Simulation summary

Pa-Zr compound Pa$_5$Zr in #12; r2SCAN meta-GGA; interband ε2 (0.5 eV): 209; interband ε2 (0.75 eV): 120; interband ε2 (1 eV): 91; interband ε2 (1.25 eV): 72; interband ε2 (1.5 eV): 54; interband ε2 (2 eV): 32
Sc5MgRh4 in P4/mmm; r2SCAN meta-GGA; interband ε2 (3 eV): 7.2; interband ε2 (5 eV): 11
Ba2Pd2Al3 in C2/m; r2SCAN meta-GGA; interband ε2 (0.5 eV): 52; interband ε2 (0.75 eV): 37; interband ε2 (1 eV): 26; interband ε2 (1.25 eV): 19; interband ε2 (1.5 eV): 15; interband ε2 (2 eV): 12
Mg5NiPt4 in P4/mmm; r2SCAN meta-GGA; interband ε2 (3 eV): 9.7; interband ε2 (5 eV): 4.7
zirconium germanide ZrGe$_2$ in #63; r2SCAN meta-GGA; interband ε2 (0.5 eV): 43; interband ε2 (0.75 eV): 38; interband ε2 (1 eV): 33; interband ε2 (1.25 eV): 31; interband ε2 (1.5 eV): 29; interband ε2 (2 eV): 27
Ca2AgSi3 in Fddd; r2SCAN meta-GGA; interband ε2 (3 eV): 15; interband ε2 (5 eV): 7.0
Au7Zn2 in P-3m1; r2SCAN meta-GGA; interband ε2 (0.5 eV): 88; interband ε2 (0.75 eV): 26; interband ε2 (1 eV): 14; interband ε2 (1.25 eV): 8.0; interband ε2 (1.5 eV): 4.9; interband ε2 (2 eV): 3.5
strontium indium titanium oxide Sr$_3$InTi$_2$O$_9$ in #164; r2SCAN meta-GGA; interband ε2 (3 eV): 0.05; interband ε2 (5 eV): 4.8
La-Au-In compound La$_6$AuIn in #139; r2SCAN meta-GGA; interband ε2 (3 eV): 8.3; interband ε2 (5 eV): 4.7
barium nickel germanide BaNi$_2$Ge in #166; r2SCAN meta-GGA; interband ε2 (3 eV): 7.3; interband ε2 (5 eV): 5.0
yttrium zinc nitride Y$_3$ZnN in #62; r2SCAN meta-GGA; interband ε2 (3 eV): 12; interband ε2 (5 eV): 5.5
lanthanum yttrium selenide LaY$_3$Se$_4$ in #194; r2SCAN+rVV10; interband ε2 (0.5 eV): 95; interband ε2 (0.75 eV): 31; interband ε2 (1 eV): 18; interband ε2 (1.25 eV): 7.0; interband ε2 (1.5 eV): 4.7; interband ε2 (2 eV): 2.5
nickel tin arsenide Ni$_5$SnAs in #123; r2SCAN meta-GGA; interband ε2 (3 eV): 11; interband ε2 (5 eV): 7.3
Y-Mg-Rh compound Y$_6$Mg$_{23}$Rh in #225; r2SCAN meta-GGA; interband ε2 (0.5 eV): 114; interband ε2 (0.75 eV): 77; interband ε2 (1 eV): 53; interband ε2 (1.25 eV): 46; interband ε2 (1.5 eV): 25; interband ε2 (2 eV): 19
ScMn3Si2 in P6/mmm; r2SCAN meta-GGA; interband ε2 (0.5 eV): 32; interband ε2 (0.75 eV): 28; interband ε2 (1 eV): 28; interband ε2 (1.25 eV): 27; interband ε2 (1.5 eV): 24; interband ε2 (2 eV): 22
Ba-In-Sn compound BaIn$_4$Sn$_3$ in #123; r2SCAN meta-GGA; interband ε2 (0.5 eV): 46; interband ε2 (0.75 eV): 39; interband ε2 (1 eV): 37; interband ε2 (1.25 eV): 27; interband ε2 (1.5 eV): 23; interband ε2 (2 eV): 21
Mg-Zn-Sn compound MgZnSn in #186; r2SCAN meta-GGA; interband ε2 (0.5 eV): 12; interband ε2 (0.75 eV): 20; interband ε2 (1 eV): 21; interband ε2 (1.25 eV): 17; interband ε2 (1.5 eV): 21; interband ε2 (2 eV): 69
Zr-Tc-Ru compound Zr$_2$TcRu in #225; r2SCAN meta-GGA; interband ε2 (0.5 eV): 13; interband ε2 (0.75 eV): 9.8; interband ε2 (1 eV): 10; interband ε2 (1.25 eV): 10; interband ε2 (1.5 eV): 11; interband ε2 (2 eV): 25
LaRu$_2$GeP in #107; r2SCAN meta-GGA; interband ε2 (0.5 eV): 16; interband ε2 (0.75 eV): 22; interband ε2 (1 eV): 21; interband ε2 (1.25 eV): 15; interband ε2 (1.5 eV): 13; interband ε2 (2 eV): 15
Ru2HfGe in Fm-3m; r2SCAN meta-GGA; interband ε2 (0.5 eV): 7.2; interband ε2 (0.75 eV): 6.6; interband ε2 (1 eV): 6.3; interband ε2 (1.25 eV): 8.0; interband ε2 (1.5 eV): 17; interband ε2 (2 eV): 20
Zr-In compound Zr$_3$In$_7$ in #12; r2SCAN meta-GGA; interband ε2 (0.5 eV): 41; interband ε2 (0.75 eV): 42; interband ε2 (1 eV): 35; interband ε2 (1.25 eV): 30; interband ε2 (1.5 eV): 28; interband ε2 (2 eV): 25
Ba$_2$Pd$_4$Ge$_3$As in #115; r2SCAN meta-GGA; interband ε2 (3 eV): 6.6; interband ε2 (5 eV): 8.1
La2W2C3 in C2/m; r2SCAN meta-GGA; interband ε2 (3 eV): 11; interband ε2 (5 eV): 9.5
Y$_6$CO$_2$N$_3$ in #12; r2SCAN meta-GGA; interband ε2 (3 eV): 2.7; interband ε2 (5 eV): 3.9